{"compound": "C14 Laves phase Cu3Mg2Si", "method": "HSE06 hybrid DFT", "remark": "not checked against measurements", "ballistic conductance per unit area across the (0001) plane [×10¹⁵ S/m²]": 0.635, "ballistic conductance per unit area across the (10-10) plane [×10¹⁵ S/m²]": 0.386, "ballistic conductance per unit area across the (11-20) plane [×10¹⁵ S/m²]": 0.399, "ballistic conductance per unit area across the (10-11) plane [×10¹⁵ S/m²]": 0.475, "⟨G/A⟩ in the ballistic limit, averaged over all plane normals [×10¹⁵ S/m²]": 0.499}
{"compound": "gas-phase DI channel e⁻ + CrO2Br2 → 2e⁻ + CrOBr2⁺ + O", "method": "B2GP-PLYP-D3(BJ)//ωB97X-D3(BJ)", "remark": "not checked against measurements; the double hybrid and the other functionals disagree", "thermochemical onset at 0 K [eV]": 16.64}
{"compound": "Se_S defect in a free-standing 1T-ZrS2 monolayer", "method": "dielectric-dependent range-separated hybrid r2SCAN", "remark": "the defect holds the carrier little better than the perfect sheet does; no stable state was found at the charge between them; a charge is only barely stable; such values missed their lab check", "(2+/0) charge transition level above the VBM [eV]": 0.38, "(2+/0) charge transition level below the CBM [eV]": 2.48, "vacuum-referenced (+2/0) charge transition level [eV]": -7.13}
{"compound": "hydroxylated m-ZrO2(-111) at a bridging OH coverage of 4.5 nm⁻²", "system": "O atom (in C5H7O2; bonded to C, and to 2 Zr of the surface) of reacted acetylacetone (enol) (split into C5H7O2 (on Zr) and H (on O)), surface coverage 0.75 nm⁻²", "method": "r2SCAN+rVV10", "remark": "other products may be lower", "d(O–C) [angstrom]": 1.28, "minimum adsorbate–substrate bond length d(O–Zr) [angstrom]": 2.24, "d_max(O–Zr) to the surface [angstrom]": 2.71, "z coordinate relative to the highest non-hydrogen atom of the slab without adsorbate [angstrom]": 0.1}
{"compound": "Si–N bond cleavage by HF together with H3O⁺ in the silicon nitride cluster model Si(OH)3-NHSiH3 in aqueous solution", "system": "3 additional explicit water molecules, 1 M preassociated etchant, associative pathway", "method": "r2SCAN-D4/SMD//B3LYP-D4", "remark": "this method missed its lab check; the change with temperature is unreliable; ωB97M-V's Si-N barriers are far below those from measured etch rates", "log10(k_Eyring/s⁻¹) per bond at 80 °C with 1 mol/L pre-associated etchant": 7.2}
{"compound": "amorphous InGaZnO4", "system": "In atom (bonded to 5 O; 3.46 Å from the defect) at interstitial H (charge -1; as a hydroxyl; nearest metals Zn at 2.6 Å, Zn at 2.7 Å, In at 2.7 Å, Ga at 3.1 Å and Ga at 3.3 Å)", "method": "r2SCAN meta-GGA", "remark": "such values missed their lab check, which had only other elements; a learned potential made the glass; metals trap two of the electrons, and in HSE06 such forms are almost never as stable as charge +1; includes a lasting rearrangement of the glass", "indium-115 quadrupolar coupling C_Q [MHz]": -255, "EFG asymmetry parameter η": 0.89}
{"compound": "the reaction SiF2I* → SiF2* + I* on Si-terminated TaSi2(10-12)", "method": "harmonic transition-state theory on optB88-vdW//rev-vdW-DF2", "remark": "the same calculation in rev-vdW-DF2 missed its lab check on barriers", "log10 of the forward rate coefficient in s⁻¹ at 200 °C": 11.1, "log10 of the forward rate coefficient in s⁻¹ at 300 °C": 11.4, "log10 of the forward rate coefficient in s⁻¹ at 400 °C": 11.6}
{"compound": "diamond (carbon)", "system": "substitutional antimony dopant (Sb_C), neutral charge state, 1 unpaired electron, defect concentration 1 × 10²⁰ cm⁻³", "method": "PBEsol (partly with r2SCAN force constants) + T-matrix and Boltzmann transport", "remark": "the same calculation in r2SCAN missed its lab check; leaves out scattering by the defect's spin or reorientation; rough, as its electronic state depends on the k-points; the force constants are rough; sensitive to a small gap between the defect's levels", "relative lowering of the 300 K lattice thermal conductivity [%]": 81, "defect contribution to the thermal resistivity at 300 K [m K/kW]": 1.8}
{"compound": "Σ27 (552)[1-10] symmetric tilt grain boundary in fcc Ir", "method": "RPBE", "remark": "the same calculation in r2SCAN missed its lab check", "specific grain boundary energy [J m-2]": 1.368}
{"compound": "4H-silicon carbide", "system": "tantalum replacing carbon (Ta_C), 4H polytype, Ta displaced from the quasi-cubic C site, q = +1", "method": "GGA-PBEsol", "remark": "from a small supercell, whose images affect the defect strongly", "Ta self-force constant along the softest principal axis [eV/Å²]": 16.4, "on-site IFC of Ta (intermediate axis) [eV/Å²]": 35.2, "Ta self-force constant along the stiffest principal axis [eV/Å²]": 35.7}
{"compound": "interfacial Ti in the Ir(111)/SiO2(0001) coincidence interface (crystalline SiO2, α-quartz structure, O-terminated)", "system": "site of lowest segregation energy, one solute atom per 0.83 nm², near-coincidence match of 13:4 surface cells, in-plane rotation 13.9°, misfit accommodated by straining SiO2 -0.4% and -0.4%", "method": "r2SCAN meta-GGA", "remark": "an idealized interface, with no sites tried inside the SiO2; the partner has distorted", "shortest Ti-O distance from the solute [angstrom]": 1.88, "shortest Ti-Ir distance from the solute [angstrom]": 2.41, "Bader charge of the Ti solute [e]": 2.03, "Ti solute Voronoi volume [Å^3]": 11.3}
{"compound": "bare TiN(100)", "system": "(tert-butyl)(dimethylamino)dimethylsilane adsorbed, 1.16 nm² cell", "method": "transition-state theory on optB88-vdW//r2SCAN+rVV10", "remark": "not checked against measurements", "Arrhenius activation energy for molecular desorption (250 °C) [eV]": 0.95, "lg(k_des/s⁻¹), molecular desorption, T = 150 °C": 8.2, "lg(k_des/s⁻¹), molecular desorption, T = 250 °C": 10.4, "lg(k_des/s⁻¹), molecular desorption, T = 350 °C": 11.9, "lg(k_des/s⁻¹), molecular desorption, T = 450 °C": 12.9}
{"compound": "reaction Ru(tmm)(CO)3(g) + 1/2 Si2H6(g) → RuSi(s) + 2 C2H4(g) + 3 CO(g) + 1/2 H2(g)", "system": "tmm: trimethylenemethane", "method": "CCSD(T) with measured sublimation enthalpies and rev-vdW-DF2's formation energy of the solid", "heat of reaction at 298 K (ΔH) [eV]": 0.12}
{"compound": "O interstitial in amorphous In-Ga-Zn-O (In:Ga:Zn = 2:1:1)", "system": "at a site where it rests at charge 0 as a peroxide ion, with O bonded to Ga at 1.87 Å, In at 2.22 Å, and O bonded to Zn at 2.12 Å, In at 2.13 Å, In at 2.50 Å", "method": "HSE06 hybrid DFT", "remark": "a learned potential made the glass; not checked against measurements, and a related check on crystals missed; one site in one model; includes a lasting rearrangement of the glass", "(0/2-) charge transition level above the VBM [eV]": 1.46}
{"compound": "tetragonal GeSi3", "space_group": "P-4m2", "system": "tungsten in an interstitial position (W_i), ordered compound, μ_i set to the pure elements", "method": "HSE06 hybrid DFT", "remark": "a lower state may be missing; a hybrid suits this metal reservoir poorly; not checked against measurements", "defect formation energy E^f for a mid-gap Fermi level [eV]": 3.66, "preferred defect charge q with the electron chemical potential at mid-gap [e]": 0.00, "E_f(q = +1, E_F = E_VBM) [eV]": 3.32, "E_f(q = 0, E_F = E_VBM) [eV]": 3.66}
{"compound": "uncovered monoclinic HfO2 (001)", "system": "etch step *HfCl2 + HCl(g) → *HfCl2-Cl + H (on 1 O) (HCl splitting its H-Cl bond; once the site has reacted with 2 HCl), periodic surface cell, 1.06 nm² in area", "method": "RPBE//r2SCAN+rVV10", "remark": "not checked against measurements; the surface is metastable, as it has a lower form", "energy of reaction, separated reactants to product [eV]": -0.27}
{"compound": "the gas-phase ion-pair formation e⁻ + RhOI → RhO⁺ + I⁻ + e⁻", "method": "PBE0-D3(BJ)//ωB97X-D3(BJ)", "remark": "not checked against measurements", "thermochemical onset at 0 K [eV]": 8.10}
{"compound": "gaseous WO(OiPr)2", "system": "name: diisopropoxooxotungsten", "method": "ωB97M-V//ωB97X-D3(BJ)", "remark": "not checked against measurements", "first adiabatic ionization energy [eV]": 7.04}
{"compound": "LiNi2Si", "space_group": "Fm-3m", "method": "RPBE", "remark": "not checked against measurements", "ρ₀ × λ, isotropic constant electron mean free path [×10⁻¹⁶ Ω m²]": 6.54}
{"compound": "CH3C(CH2)NH2* → CH2C(CH2)NH2* + H* on the Si-terminated NiSi2(111) surface", "method": "harmonic transition-state theory on optB88-vdW//rev-vdW-DF2", "remark": "the same calculation in rev-vdW-DF2 missed its lab check on barriers", "log10 of the forward rate coefficient in s⁻¹ at 200 °C": 7.7, "log10 of the forward rate coefficient in s⁻¹ at 300 °C": 8.5, "log10 of the forward rate coefficient in s⁻¹ at 400 °C": 9.1, "log10 of the reverse rate constant in s⁻¹ at 300 °C, per site at unit coverages": 6.6, "base-10 logarithm of the reactive sticking coefficient at 300 °C": -0.1}
{"compound": "reaction in which aqueous peracetic acid oxidizes the silicon–hydrogen bond of the Si(GeH3)2(SiH3)-H cluster model for SiGe", "system": "concerted oxidation with 3 additional explicit waters, etchant concentration 1 mol L⁻¹", "method": "LC-ωPBE-D3(BJ)/SMD//B3LYP-D4", "remark": "this method missed its lab check", "ΔG(separated reactants → reactant complex) at 25 °C [kJ/mol]": 19.3, "Gibbs energy of the transition state relative to the separated reactants (Si-O forms, H-O forms, Si-H breaks, O-O breaks and H transfer, 25 °C) [kJ/mol]": 159.1, "G_rel of the product complex (25 °C, reference: infinitely separated reactants) [kJ/mol]": -383.2}
{"compound": "Ru(0001), with a quarter layer of O in hcp hollows (2×2)", "system": "Cl atom (bonded to 3 Ru of the surface) of reacted WOCl4 (split into Cl3OW (on O and Ru) and Cl (on Ru)), coverage 0.99 per nm²", "method": "r2SCAN+rVV10", "remark": "other products may be lower", "minimum adsorbate–substrate bond length d(Cl–Ru) [angstrom]": 2.46, "d_max(Cl–Ru) to the surface [angstrom]": 2.51, "z coordinate relative to the highest non-hydrogen atom of the slab without adsorbate [angstrom]": 0.8}
{"compound": "gas-phase reaction Si(CH3)3(OCH(CH2N(CH3)2)(CH3)) → CH3CHCHN(CH3)CH3 + Si(CH3)3(OH)", "method": "transition-state theory on PBE0-D3(BJ) with Lindemann falloff", "remark": "the same calculation in ωB97M-V missed its lab check on main-group rates", "common logarithm of the gas-phase rate coefficient in s⁻¹ at 300 °C, N2 pressure 100 Pa": -9.2}
{"compound": "α-quartz silicon dioxide", "space_group": "P3_221", "system": "fluorine-vacancy pair (F_O–V_Si), charge -2, spin 1/2, about C1 symmetry, nucleus: F with 1 Si at 1.57 Å, part of the defect, 2.68 Å from the atom with the most spin", "method": "HSE06 hybrid DFT", "remark": "HSE06, which gave the structure, may spread the hole too far", "local spin population from Voronoi analysis [electrons]": -0.002}
{"compound": "isolated neutral Be–Sn atom pair", "system": "lowest-lying state found, classical elastic scattering, repulsive part of the interaction, vs. relative kinetic energy", "method": "scalar-relativistic CCSD(T)", "remark": "not checked against measurements", "σ_m at 100 eV [Å²]": 2.49, "σ_m at 300 eV [Å²]": 1.36, "σ_m at 1000 eV [Å²]": 0.591, "σ_m at 3000 eV [Å²]": 0.245}
{"compound": "(111)-oriented SrTiO3/SrHfO3 perovskite superlattice", "system": "single P21/c domain at 0 K, 1 then 3 cation planes repeated, cell clamped at its stress-free dimensions, pseudocubic axes c ≥ b ≥ a", "method": "GGA-PBEsol", "remark": "not checked against measurements; omits the quantum motion that keeps real SrTiO3 non-polar", "lowest principal static k-value": 38.7, "principal static dielectric constant ε_2 (ε_1 ≤ ε_2 ≤ ε_3)": 45.8, "largest principal static dielectric constant": 50.5}
{"compound": "gas-phase reaction MoOF4 + SiH(OSiH3)3 → MoH(O)F3 + SiF(OSiH3)3", "system": "second reactant: a molecular model of a hydride; surface modeled: silica", "method": "transition-state theory with Eckart tunneling on PW6B95-D3(BJ)//ωB97X-D3(BJ) (ωB97X-V for some structures)", "remark": "not checked against measurements; part of the path wasn't followed, so the barrier may be higher", "log10(k_∞/cm³ molecule⁻¹ s⁻¹) at 100 °C": -23.5, "log10(k_∞/cm³ molecule⁻¹ s⁻¹) at 200 °C": -21.8, "log10(k_∞/cm³ molecule⁻¹ s⁻¹) at 300 °C": -20.6, "log10(k_∞/cm³ molecule⁻¹ s⁻¹) at 400 °C": -19.8}
{"compound": "Si(111), with one H on each top Si atom", "system": "etch step (*Si)Ge(OH)3 + H2O(g) → *SiH + Ge(OH)4(g) (H2O breaking the last Ge-Si back bond), 1.15 nm² cell", "method": "rev-vdW-DF2//r2SCAN+rVV10", "remark": "r2SCAN+rVV10 missed its lab check on barriers", "barrier height measured from the adsorbed state [eV]": 1.94, "transition-state energy relative to the separated reactants [eV]": 1.48, "reverse barrier from the adsorbed products [eV]": 1.40}
{"compound": "gas-phase reaction HfCp2Cl2 + Si(OH)(CH3)(OSiH3)2 → Hf(OSi(CH3)(OSiH3)2)CpCl2 + CpH", "system": "second reactant: a molecular model of a silanol beside a methyl; surface modeled: a low-k organosilicate", "method": "transition-state theory with Eckart tunneling on ωB97M-V//ωB97X-D3(BJ)", "remark": "not checked against measurements", "log10 of the reaction efficiency k/k_coll at 100 °C in the high-pressure limit": -14.0, "log10 of the reaction efficiency k/k_coll at 200 °C in the high-pressure limit": -12.8, "log10 of the reaction efficiency k/k_coll at 300 °C in the high-pressure limit": -12.0, "log10 of the reaction efficiency k/k_coll at 400 °C in the high-pressure limit": -11.4}
{"compound": "gas-phase reaction Ti(OMe)4 + H2O → Ti(OH)(OMe)3 + MeOH", "method": "ωB97M(2)//PBE0-D3(BJ)", "remark": "not checked against measurements", "ΔH_298K for the reaction [kJ/mol]": 11.7}
{"compound": "W(110) (clean surface)", "system": "reaction HfCp(NMe2)3 → C11H22HfN3* + H* (by C-H scission; HfCp(NMe2)3 = (cyclopentadienyl)tris(dimethylamido)hafnium) at a full inhibitor layer of 3-hexyne (bound by hexyne → C6H9* + ½ H2; 3.4 per nm²), A = 1.48 nm², P = 10 Pa", "method": "transition-state theory on rev-vdW-DF2//r2SCAN+rVV10", "remark": "not checked against measurements; with estimated vibrations", "E_a(from adsorbed state, 250 °C) in the Arrhenius rate law [eV]": 2.57, "common logarithm of the forward reaction rate coefficient (per second, from the adsorbed state) at 250 °C": -16.5, "log10 of the reactive sticking probability at 250 °C": -29.9}
{"compound": "gas-phase reaction WOBr4 → WOBr3 + Br", "method": "r2SCAN-D4//PBE0-D3(BJ)", "bond dissociation enthalpy at 298 K [kJ/mol]": 225.9}